Computed values

Within DFT-PBEsol, Be2HgZnTe4 [Cm] is found to have a frequency of the lowest Γ-point optical mode (negative values denote imaginary frequencies) of 25.81 cm⁻¹.